Computed values

| Compound | Space group | Case | Functional | Remark | Outward displacement of the outermost Ba atoms relative to the slab centre [Å] |
|---|---|---|---|---|---|
| Ba5Mo2N7(111) surface | P-1, No. 2 | terminated by Ba over Ba, N, N, N, 2 Ba, BaN, N, N and Mo | DFT (r2SCAN) | The ionisation energy lies outside the usual range, so it may be wrong | -0.33 |